DFT results

Within r²SCAN, zirconium nitride (ZrN) in Fm-3m, no. 225 (in biaxial tension in (100), equal strains in the plane, free along its normal) (remark: past the first instability in r2SCAN) is found to have a volume change (at 10% biaxial strain) of 16.7 %, a volume change (at 12% biaxial strain) of 20.2 %, a volume change (at 14% biaxial strain) of 23.8 %, a volume change (at 16% biaxial strain) of 27.4 %, a volume change (at 18% biaxial strain) of 31.1 % and a volume change (at 20% biaxial strain) of 34.8 %.
Within r²SCAN, ruthenium monosilicide (RuSi) in Pm-3m, no. 221 (in shear on (110) along [001], other stresses relaxed) is found to have a volume change (at 1.4% shear strain) of 0.0 %, a volume change (at 3.5% shear strain) of 0.1 %, a volume change (at 7% shear strain) of 0.4 % and a volume change (at 10.5% shear strain) of 0.9 %.